[r²SCAN] Nb2Pt9Ga (space group P4/mmm): V_zz at the Nb nucleus = 1.86 ×10²¹ V/m², Nb-site field-gradient asymmetry parameter = 0.00, Nb quadrupolar coupling constant C_Q (absolute value) = 14.4 MHz, position of the highest-frequency peak in the niobium NQR spectrum = 2.40 MHz, V_zz at the Ga nucleus = 1.18 ×10²¹ V/m², Ga-site field-gradient asymmetry parameter = 0.00
[r2SCAN+U] PuNaCl₅ (space group C2/c, no. 15): V_zz at the Na nucleus = -0.43 ×10²¹ V/m², Na-site field-gradient asymmetry parameter = 0.35, Na quadrupolar coupling constant C_Q (absolute value) = 1.07 MHz, position of the highest-frequency peak in the sodium NQR spectrum = 0.545 MHz